DFT results

According to r2SCAN meta-GGA, TaCoB [P21/m, no. 11] has a net magnetization of 0.00 μ_B/atom. At the r2SCAN meta-GGA level, CaCu5-type SrCu5 [P6/mmm, no. 191] shows a formation energy from the elements of -0.05 eV per atom. According to r2SCAN meta-GGA, Nb2PdPt3 [Pmm2] has a shear elastic modulus of 104 GPa, a modulus of elasticity of 274 GPa, a Poisson's ratio σ of 0.32, a mass density of 15.4 g/cm³, a bulk modulus under hydrostatic loading of 249 GPa and an elastic anisotropy (universal index) of 0.77. At the r2SCAN meta-GGA level, La2CrTaN5 [P21, no. 4] shows an average Bader volume of La of 18.0 Å³, an average Bader volume of Cr of 8.4 Å³, an average Bader volume of Ta of 10.5 Å³ and an average Bader volume of N of 13.8 Å³. At the r2SCAN meta-GGA level, RbBaZnF6 [Imma, no. 74] shows a largest local spin moment inside an integration sphere of 0.29 μB, an avg. spin splitting (VBM − 1 eV to VBM) of 0.004 eV, a mean spin splitting ⟨ΔEs⟩ of the empty bands (lowest 1 eV) of 0.015 eV and a min E(other magnetic orders) − min E(altermagnetic orders) of 0.5 meV per magnetic atom. At the r²SCAN+rVV10 shifted to the HSE06 gap level, Tl2Ge2Se5 [C2/c, no. 15] shows a long-wavelength refractive index of 2.77, an ion-clamped dielectric constant of 7.69, a refractive index at a wavelength of 589 nm of 3.18, an optical birefringence (λ → ∞) of 0.060, a birefringence (λ = 589 nm) of 0.145 and an optical absorption edge at 1 μm⁻¹ (direct transitions only) of 2.30 eV. According to r²SCAN+rVV10, Sr12Bi4PN3 [Im-3m, no. 229] has a shear elastic modulus of 35.8 GPa, a modulus of elasticity of 84.6 GPa, a Poisson's ratio σ of 0.18, a mass density of 5.38 g/cm³, a bulk modulus under hydrostatic loading of 44.5 GPa and an elastic anisotropy (universal index) of 0.11. According to r²SCAN+rVV10, NpGeBr6 [C2/m, no. 12] has a hole effective mass mh* at 8° to the [101] axis of 0.51 m_e, a hole effective mass mh* at 8° to the [10−1] axis of 1.8 m_e and a b-axis hole mass mh,b of 4.3 m_e. According to r2SCAN meta-GGA, Y3Mg2Pd3 [P63/mcm] has a formation energy from the elements of -0.73 eV per atom. At the r2SCAN meta-GGA level, TlBi2O4Br [P4/mmm, no. 123] shows a 6s orbital population per Tl atom (occupied states) of 0.8, a thallium 6s band centre (filled states only, valence band top at zero) of -5.49 eV, a 6p orbital population per Tl atom (occupied states) of 0.7, a thallium 6p band centre (filled states only, valence band top at zero) of -3.30 eV, a 6s orbital population per Bi atom (occupied states) of 1.7 and a bismuth 6s band centre (filled states only, valence band top at zero) of -8.46 eV. At the r2SCAN meta-GGA level, SrAl4S7 [Pmn21, no. 31] shows a ⟨q_Bader⟩(Sr) of 1.65 e, a ⟨q_Bader⟩(Al) of 2.35 e and a ⟨q_Bader⟩(S) of -1.58 e. According to r2SCAN meta-GGA, Mg5Ag4Zn2 [P-1, no. 2] has an ε2^inter(0.5 eV) of 58, an ε2^inter(0.75 eV) of 22, an ε2^inter(1 eV) of 20, an ε2^inter(1.25 eV) of 18, an ε2^inter(1.5 eV) of 20 and an ε2^inter(2 eV) of 27. At the r2SCAN meta-GGA level, Mg3Cu2Zn2P4 [P-3m1, no. 164] shows a shear elastic modulus of 34.8 GPa, a modulus of elasticity of 92.1 GPa, a Poisson's ratio σ of 0.32, a mass density of 4.22 g/cm³, a bulk modulus under hydrostatic loading of 83.7 GPa and an elastic anisotropy (universal index) of 1.3. At the r2SCAN meta-GGA level, Zr6CoSi2 [P-62m, no. 189] shows a Drude plasma frequency of 3.41 eV, a √⟨v_F²⟩ of 2.65 ×10⁵ m/s, a ρ0λ product of 11.8 ×10⁻¹⁶ Ω m², a ħω_p,min of 2.61 eV, a maximum plasma energy ħω_p of 4.60 eV and a resistivity scaling figure of merit ρλ for the best axis of 6.69 ×10⁻¹⁶ Ω m². At the r2SCAN meta-GGA level, LaAgGa2 [Pnma, no. 62] shows a 5d orbital population per La atom (occupied states) of 2.3, a centroid of the occupied La 5d PDOS (EF = 0) of -2.83 eV, a 4f orbital population per La atom (occupied states) of 0.2, a centroid of the occupied La 4f PDOS (EF = 0) of -1.83 eV, a 4d orbital population per Ag atom (occupied states) of 9.7 and a centroid of the occupied Ag 4d PDOS (EF = 0) of -5.34 eV. According to r²SCAN+rVV10, CsMnScSe3 [Cmcm, no. 63] has a 5p orbital population per Cs atom (occupied states) of 6.0, a cesium 5p band centre (filled states only, valence band top at zero) of -8.16 eV, a 3d orbital population per Mn atom (occupied states) of 5.4, a manganese 3d band centre (filled states only, valence band top at zero) of -2.41 eV, a 3d orbital population per Sc atom (occupied states) of 1.6 and a 4p orbital population per Se atom (occupied states) of 4.9. At the r2SCAN meta-GGA level, PdPt2Cu [R-3m] shows a saturation magnetization of 0.14 T and a P(EF) of -36 %. At the r2SCAN meta-GGA level, Y4ZnSb [F-43m, no. 216] shows a formation energy from the elements of -0.55 eV per atom. According to r2SCAN meta-GGA, GeV4Se4S4 [F-43m, no. 216] has an electron DOS effective mass of 1.2 m_e, a NC (300 K) of 3.5e+19 cm⁻³, a spacing of the two lowest conduction bands in the spin channel of the CBM of 0.25 eV, a mh of 5.6 m_e, a density of states effective mass of holes of 9.6 m_e and a valence band effective density of states Nv at 300 K of 7.5e+20 cm⁻³. According to r2SCAN meta-GGA, CrNi2Ir [I-4m2] has a Cr 3d partial density of states at the Fermi level per eV per Cr atom of 0.80, a Ni 3d partial density of states at the Fermi level per eV per Ni atom of 0.76 and an Ir 5d partial density of states at the Fermi level per eV per Ir atom of 0.61. According to r2SCAN meta-GGA, SrPbCr2O8 [P-3m1] has a calculated smallest valence-to-conduction band separation at the same k-point of 2.75 eV and a calculated Eg^SOC of 2.50 eV. At the r2SCAN meta-GGA level, NiRhSi2 [P4mm, no. 99] shows a real permittivity ε′ at 633 nm of 11 and an imaginary part of the dielectric function at 633 nm of 21. According to r2SCAN meta-GGA, MnCoAlSi [Pmmm] has an average interband dielectric loss factor ε″ over the 800–2500 nm band of 16. At the r2SCAN meta-GGA level, Sc3Ni7B2 [R-3m, no. 166] shows a DOS at EF of 0.60 per eV per atom. At the r2SCAN meta-GGA level, Ni4PdCu [C2/m, no. 12] shows a second-order elastic constant C11 of 284 GPa, a second-order elastic constant C12 of 170 GPa, a second-order elastic constant C13 of 123 GPa, a second-order elastic constant C22 of 257 GPa, a second-order elastic constant C23 of 168 GPa and a second-order elastic constant C33 of 296 GPa. At the r2SCAN meta-GGA level, NbNi6In [P4/mmm] shows a Nb 4d partial density of states at the Fermi level per eV per Nb atom of 0.13, a Ni 3d partial density of states at the Fermi level per eV per Ni atom of 0.11, an In 5s partial density of states at the Fermi level per eV per In atom of 0.019 and an In 5p partial density of states at the Fermi level per eV per In atom of 0.20. According to r²SCAN+rVV10, Cs4AuHCl2 [P2/m, no. 10] has a 5p orbital population per Cs atom (occupied states) of 6.0, a cesium 5p band centre (filled states only, valence band top at zero) of -8.11 eV, a 5d orbital population per Au atom (occupied states) of 10, a gold 5d band centre (filled states only, valence band top at zero) of -2.07 eV, a 1s orbital population per H atom (occupied states) of 1.6 and a hydrogen 1s band centre (filled states only, valence band top at zero) of -0.08 eV. According to r2SCAN meta-GGA, Ru-99 Moessbauer spectrometry of La6CoRuSn2 [I4/mmm, no. 139] has a Ru Mössbauer shift δ (w.r.t. Ru metal) of 0.06 mm/s, a quadrupolar coupling constant at the Ru nucleus of -0.10 mm/s, a Ru-site Vzz of -1.33 ×10²¹ V/m² and an EFG asymmetry parameter η at the Ru site of 0.00. According to r2SCAN meta-GGA, Ca3Pd6PtB2 [R-3m, no. 166] has an ε2^inter(3 eV) of 8.1 and an ε2^inter(5 eV) of 5.6. At the r2SCAN meta-GGA level, CaAg2Sb2 [Cmcm, no. 63] shows a real permittivity ε′ at 633 nm of -2.1 and an imaginary part of the dielectric function at 633 nm of 9.5. At the r²SCAN+U level, NaLiPu2Br8 [P2/m, no. 10] shows an energy above the convex hull of 29 meV per atom and a mass density of 4.85 g/cm³. According to r2SCAN meta-GGA, MoMnRhSi [F-43m] has a d ln μ/d ln V of the magnetic moment μ of 1.63 and a bulk modulus under hydrostatic loading of 213 GPa.